Simulation summary

[transition-state theory on rev-vdW-DF2//r2SCAN+rVV10] bare GaAs(111)A-(2×2), reaction AsH3(g) → AsH2* + H* (dissociative adsorption; AsH2 goes to the Ga atom and H to the As atom) at two bonded surface atoms (bare Ga and bare As), 1.66 nm² cell (remark: r2SCAN+rVV10 missed its lab check on barriers): log10 of the rate in s⁻¹ per unoccupied site for gas-phase reactant at 1 Torr crossing the barrier at 400 °C = -3.1, log10 of the rate in s⁻¹ per unoccupied site for gas-phase reactant at 1 Torr crossing the barrier at 550 °C = -2.0, log10 of the rate in s⁻¹ per unoccupied site for gas-phase reactant at 1 Torr crossing the barrier at 700 °C = -1.3, log₁₀ of the first-order rate constant for reaction from the adsorbed state, in s⁻¹, at 400 °C = 4.8, log₁₀ of the first-order rate constant for reaction from the adsorbed state, in s⁻¹, at 550 °C = 6.1, log₁₀ of the first-order rate constant for reaction from the adsorbed state, in s⁻¹, at 700 °C = 7.1
[DFT (PBEsol)] Si diffusion along the Σ17 (530)[001] symmetric tilt grain boundary in bcc Mo (remark: the same calculation in r2SCAN missed its lab check): total activation energy for diffusion along [001] = 2.03 eV, total activation energy for diffusion along [3-50] = 2.62 eV, minimum activation energy over directions, referenced to bulk diffusion = -2.04 eV, activation enthalpy of s·δ·Dgb relative to volume diffusion, lowest-energy direction = -2.56 eV
[DD-r2SCAN] 4H-SiC (space group P63mc), Mg on Si's site next to Si on C's site, in its lowest form at each charge (remark: not checked against measurements): relaxation volume of the defect with charge 0 = 17.9 Å3, strain derivative of the formation energy in charge state 0 under tensile biaxial strain in the (001) plane = -736 meV/%, ∂E_form/∂ε for [100] uniaxial loading with free lateral relaxation, tensile strain positive, charge 0 = -294 meV/%
[r2SCAN+rVV10] initially bare Rh(111), after adsorbing 8.0 O per nm², 0.75 nm² cell (remark: r2SCAN+rVV10's magnetism here may be an artefact): average net Bader charge of O adatoms in fcc hollows, each bound to 3 Rh = -0.74 e, mean O–Rh bond distance for O adsorbed in an fcc hollow and coordinated to 3 Rh = 1.970 Å
[HSE06 on r2SCAN geometries] amorphous In-Ga oxide (In:Ga = 1:5), Ga atom (bonded to 4 O; 3.36 Å from the defect) at an O vacancy (charge 0; the missing O was bonded to 3 Ga; nearest metals Ga at 1.4 Å, Ga at 1.6 Å, Ga at 2.8 Å, Ga at 3.2 Å and Ga at 3.4 Å) (remark: such values missed their lab check; a learned potential made the glass): C_Q(⁷¹Ga) = -14.5 MHz
[DFT (PBEsol)] zinc-blende phase of AlN in which calcium substitutes for 2.08% of the cations and oxygen for 2.08% of the anions, stress-free, one quasi-random Al47CaN47O cell (remark: not checked against measurements): E − Ewz = 49.9 meV per formula unit
[DFT (PBEsol)] CuAl2 (space group I4/mcm, tetragonal), randomly distributed Ge_Al substitutional defects, 11.9 per 100 lattice sites, or 18% of the Al sites: minimum interatomic distance r_min for Ge-Ge pairs = 2.60 Å, minimum interatomic distance r_min for Ge-Cu pairs = 2.52 Å, minimum interatomic distance r_min for Ge-Al pairs = 2.58 Å, minimum interatomic distance r_min for Cu-Cu pairs = 2.41 Å, minimum interatomic distance r_min for Cu-Al pairs = 2.51 Å, minimum interatomic distance r_min for Al-Al pairs = 2.65 Å
[r2SCAN meta-GGA] TiB2 (space group P6/mmm, hexagonal), Be_i (remark: not checked against measurements; may not be converged with the cell's size; it pushes an atom of B off its site): solution energy of Be relative to bulk Be = 6.15 eV
[binary-encounter-Bethe (BEB) theory on Hartree-Fock orbitals with an ωB97M-V threshold] gaseous InCl2(hmds), name: (bis(trimethylsilyl)amido)dichloroindium (remark: this method missed its lab check): total electron-impact ionization cross section at the peak = 33.6 Å²
[PBEsol on HSE06 geometries] bixbyite In2O3 (space group Ia-3), Ir on In's site, charge +1, spin 1/2, on the In site with 6 O at a mean 2.18 Å, about Ci symmetry, nucleus: In with 6 O at 2.13 to 2.26 Å, 3.35 Å from the atom with the most spin, mean of 2 alike (remark: the isotropic part lacks core polarization): Fermi contact hyperfine parameter a of ¹¹⁵In = -30.9 MHz, ¹¹⁵In anisotropic HF coupling A_aniso (A∥ = A_iso + 2A_aniso) = 0.31 MHz
[ωB97M-V/SMD//B3LYP-D4] Ga–O bond cleavage in the gallium silicate cluster model [Ga(OH)3–OSi(OH)3]⁻ by aqueous H3PO4, 3 further explicit waters, etchant at 1 mol/L, a path on which the metal first binds the new group (remark: this method missed its lab check; the metal has fewer neighbors than in many solids, so may react far more easily than its film; the metal may hold too few waters; ωB97M-V's barriers on metals are below measured ones; forms with a further bridge, which can be much lower, were left out): gas-phase electronic contribution to ΔG‡ at 25 °C = 121.5 kJ/mol, solvation part of ΔG_act (continuum model, T = 25 °C) = -80.6 kJ/mol, contribution of the zero-point energy change to the free energy of activation at 25 °C = -6.6 kJ/mol, thermal enthalpy term ΔH‡_therm of the Gibbs energy of activation at 25 °C = -1.9 kJ/mol, entropic contribution (−TΔS‡) to the Gibbs free energy of activation at 25 °C = 4.2 kJ/mol
[HSE06 hybrid DFT] Zn replacing Al near the interface of an amorphous Al2O3 layer on amorphous InGa3Zn2O8, 1.3 Å into the amorphous Al2O3 from interface 2, at a site bonded to 4 O, Fermi level at the VBM of amorphous InGa3Zn2O8, against hcp Zn and fcc Al (remark: one site in one model; a hybrid's energy for a metal is a doubtful reference; not checked against measurements): ΔEf, charge state +1 = 5.25 eV, ΔEf, charge state -1 = 7.14 eV
[optB88-vdW//rev-vdW-DF2] elementary step CH3CH(CH3)OH* → CH3CH(CH3)O* + H* on Ir(111) precovered with 1.9 cyclopentadienyl groups per nm², 1.61 nm² cell (remark: the same calculation in rev-vdW-DF2 missed its lab check on clean surfaces' barriers; the layer has a lower arrangement that the search missed; any barrier to entering the layer is left out): saddle-point energy with respect to the gaseous reactant = -0.17 eV
[r2SCAN meta-GGA] amorphous Ga2O3 (a-Ga2O3), O atom (bonded to 3 Ga; 2.38 Å from the defect) at interstitial H (charge -1; as H on metal; nearest metals Ga at 1.6 Å, Ga at 1.8 Å, Ga at 2.8 Å, Ga at 2.9 Å and Ga at 3.0 Å) (remark: such values missed their lab check; a learned potential made the glass; usually not the lowest form at this charge): ¹⁷O NMR quadrupolar coupling parameter C_Q = 5.35 MHz, quadrupolar asymmetry = 0.51
[DFT (PBEsol)] hydroxylated α-Al2O3(0001) (15.3 bridging OH/nm²), band of the Al-O stretch of OH bonded to two Al (3 modes per cell) at the reacting site after the step O-H* + HfCl4 → O-HfCl3* + HCl, 1.4 nm² cell (remark: not checked against measurements; the product may have lower forms; less sure, as it couples to atoms that were held; rough, from few k-points): in-plane IR intensity per cell (x + y) = 540 km/mol
[HISS] an O vacancy near the interface of orthorhombic HfO2(100) on amorphous Al2O3, 0.8 Å into the orthorhombic HfO2 from interface 1, at a site bonded to 1 Al + 2 Hf, Fermi level at the VBM of orthorhombic HfO2, against O2 molecules (remark: one site in one model; not checked against measurements): ΔEf, charge state +2 = -3.69 eV, ΔEf, charge state +1 = 1.52 eV, ΔEf, charge state 0 = 6.88 eV, ΔEf, charge state -1 = 13.19 eV, ΔEf, charge state -2 = 19.56 eV
[r2SCAN+rVV10] Ru(EtCp)2 adsorbed on bare NiSi(010), in the setting Pnma, whose b is the shortest axis, coverage 0.44 per nm², intact (remark: partly dissociated, with a bond stretched by over 18%; the thin slab distorts; the surface is metastable, as it has a lower form): largest adsorption-induced change in C-H bond length = 0.067 Å
[r2SCAN meta-GGA] hydrogen interstitial (H_i) in a-In-Ga-Sn-O with In:Ga:Sn = 4:1:1, mean over sites (remark: a learned potential made the glass; not checked against measurements; in r2SCAN it would probably ionise first at most sites): lowest Em for one H jump from metal to metal, charge -1 = 0.78 eV
[DFT (PBEsol)] cation-codoped polar orthorhombic HfO2 containing Mg (6.25% of cation sites) and Nb (12.5% of cation sites), stress-free, one quasi-random Hf26Nb4Mg2O64 cell, uniform polarization reversal through the tetragonal structure (remark: the same calculation in r2SCAN+rVV10 missed its lab check; the tetragonal structure is distorted; real films switch at far lower fields): forward intrinsic coercive field (maximum-slope estimate from the switching path) = 12.1 MV/cm, Ec,int from the path's maximum slope, backward direction = 13.5 MV/cm
[LDA on r2SCAN+rVV10 geometries] unsupported 6-cation-layer ZrO2 (100) slab cleaved from the antipolar Pbca phase, indexed on a 10.1 × 5.3 × 5.1 Å cell, with 1 NH3 taken up on each face per 27 Å² cell (remark: not checked against measurements; the bare film is only metastable): ΔE per adsorbed NH3 with respect to the clean film (negative when adsorption is favored) = -1.785 eV
[r2SCAN meta-GGA] amorphous Ga-Zn-O with Ga:Zn = 5:1, O atom (bonded to 3 Ga at 1.85 to 1.89 Å) (the 3rd highest in coupling of 3 such), defect-free, quenched sample 6 (remark: such values missed their lab check; a learned potential made the glass): ¹⁷O NMR quadrupolar coupling parameter C_Q = 5.00 MHz, quadrupolar asymmetry = 0.43
[r2SCAN meta-GGA] ZrN (space group Fm-3m, cubic), under a constant hydrostatic tension of 2 GPa, in shear on (110) along [1-10], other stresses relaxed, stress and strain counted from the hydrostatic state (remark: not checked against measurements; in r2SCAN an instability sets in before the peak): ideal shear strength τ_max (first peak of true stress vs. strain) = 25.0 GPa, engineering shear strain γm corresponding to the stress maximum = 17.5 %
[r2SCAN on HSE06 geometries] C (space group Fd-3m), Be on C's site next to Ge on C's site, charge -1, spin 1/2, about C3v symmetry, nucleus: C with 4 C at 1.53 to 1.56 Å, 3.77 Å from the atom with the most spin, mean of 3 alike (remark: in a test radical the isotropic part was over 25% off the all-electron value): isotropic ¹³C hyperfine coupling constant = 19.7 MHz, b(¹³C) (where A∥ = a + 2b) = 3.07 MHz
[binary-encounter-Bethe (BEB) theory on G0W0 levels//ωB97X-D3(BJ)] gaseous [InH3]2, name: indium trihydride dimer (remark: not checked against measurements): Maxwellian electron-impact ionization rate coefficient at Te = 2 eV = 3e-16 m³/s, Maxwellian electron-impact ionization rate coefficient at Te = 3 eV = 2.6e-15 m³/s, Maxwellian electron-impact ionization rate coefficient at Te = 5 eV = 1.7e-14 m³/s, Maxwellian electron-impact ionization rate coefficient at Te = 10 eV = 8.2e-14 m³/s
[HSE06-D3(BJ)//r2SCAN+rVV10] Si0.5Ge0.5(100)-(2×1), with one H on each dimer atom, etch step (*Ge)2(*SiH)Ge• + CH3F(g) → (*Ge)2(*SiH)GeF + CH3(g) (the dangling bond taking F from CH3F), 1.22 nm² cell (remark: not checked against measurements; one random arrangement of the alloy): adsorption energy E_ads before reaction (negative = exothermic) = -0.21 eV, overall reaction energy (isolated reactants to isolated products) = 0.12 eV, energy of the adsorbed products relative to the separated reactants = -0.04 eV, desorption energy of the gas-phase product = 0.16 eV
[r2SCAN meta-GGA] amorphous In-Zn-O with In:Zn = 1:1, In atom (bonded to 5 O and 1 H; to 6 O without the defect; 1.95 Å from the defect) at an O vacancy holding two H (charge 0; as two H on metals; the missing O was bonded to 3 In; nearest metals In at 1.9 Å, In at 2.3 Å, In at 2.4 Å, Zn at 3.2 Å and Zn at 3.3 Å) (remark: such values missed their lab check, which had only other elements; a learned potential made the glass; includes a lasting rearrangement of the glass): ¹¹⁵In quadrupole coupling C_Q (eQV_zz/h) = 98 MHz, quadrupolar asymmetry = 0.60
[r2SCAN ΔSCF on r2SCAN+rVV10 geometries] pristine tantalum (110) substrate, surface Ta atom (bonded to H and 10 Ta; level with the adsorbate-free surface's top heavy atom; one of 2 alike) beside reacted SiH2Cl2 (split into SiH (on Ta), H (on Ta) and 2 × Cl (on Ta)), coverage 0.81 per nm² (remark: its lab check passed, but had no case like this; other products may be lower): BE(Ta 4f7/2) relative to the Fermi edge with single-line experimental calibration = 21.85 eV, tantalum 4f7/2 core-electron binding energy shift (ΔCEBE) from the same level in the substrate = 0.28 eV, initial-state component of the Ta 4f7/2 binding energy shift with respect to the substrate line = 0.37 eV, final-state component of the Ta 4f7/2 CLS (referenced to the substrate line) = -0.09 eV
[TASK on r2SCAN+rVV10 geometries] polar Pca2_1 Hf0.5Zr0.5O2(001) slab between the Ti faces of two TiN(111) electrodes shorted together, 8 cation planes thick, ordered alloy, rock-salt TiN strained to fit the film, abrupt single-domain model, polarization counted from cubic fluorite, with Mo in place of the metal of the electrode's first plane at its top interface, polarized away from the top interface (remark: not checked against measurements; the film became distorted at an interface; the reference film became distorted at an interface): modification-induced shift of the top electron barrier height relative to the unmodified interface = 0.52 eV
[r2SCAN meta-GGA] amorphous In-Ga-Zn oxide (In:Ga:Zn = 2:1:3), H atom (neighbours Ga at 1.55 Å (which has 3 O), Zn at 1.89 Å (4 O); nearest O at 2.47 and 2.64 Å) at interstitial H (charge -1; as H on metal; nearest metals Ga at 1.6 Å, Zn at 1.9 Å, Zn at 3.1 Å, In at 3.2 Å and In at 3.3 Å) (remark: such values missed their lab check, which had only other elements; a learned potential made the glass; usually not the lowest form at this charge; includes a lasting rearrangement of the glass): NQCC C_Q for ²H = 0.094 MHz, quadrupolar asymmetry = 0.08
[HSE06+D3(BJ)] vacant O site near the amorphous HfO2/monolayer MoS2 interface, 5.0 Å into the amorphous HfO2 from interface 2, at a site bonded to 3 Hf (remark: one site in one model; one charge is only metastable; this method missed its lab check): energy separation from the monolayer MoS2 VBM up to the (+1/0) transition level = 2.79 eV, ε(+1/0) below the CBM of monolayer MoS2 = -0.67 eV, +1/0 CTL referenced to the VBM of amorphous HfO2 = 3.66 eV, conduction band minimum of amorphous HfO2 minus the (+1/0) charge transition level = 1.89 eV
[ωB97M-V with measured sublimation enthalpies and rev-vdW-DF2's formation energy of the solid] reaction Co(iPr-dad)2(g) + 2 SiH3N(CH3)2(g) → CoSi2(s) + 2 CH3NCH2(g) + 2 CH3CCH(g) + 3 C2H4(g) + 4 HCN(g) + 8 H2(g), iPr-dad: 1,4-diisopropyl-1,4-diazabutadiene (remark: this method missed its lab check): reaction enthalpy at 298 K = 12.56 eV
[r2SCAN+rVV10] β-Si3N4(0001) with 6.0 NH2 and 6.0 NH per nm², band of the antisymmetric N-H stretch of NH2 bonded to Hf and N (one mode per cell) at the reacting site after the step N-HfCl3* + N2H4 → N-HfCl2(NHNH2)* + HCl (earlier: HfCl4 binds at N-H and loses Cl as HCl), 1.5 nm² cell (remark: the product may have lower forms): average interatomic distance in the bonds that stretch = 1.016 Å, longitudinal interatomic force constant (Cartesian IFC) of the bond = 39.6 eV/Å²